We ran r2SCAN on the (0001) surface of Fe7Co2 in P-3m1 (7.3 Å film) and found that its workfunction is 3.7 eV.
When a Si dopant on a P site (Si_P) in a sheet of YPSe₄ (1 in 6) is calculated with r2SCAN (remark: doubtful), the workfunction is 6.4 eV.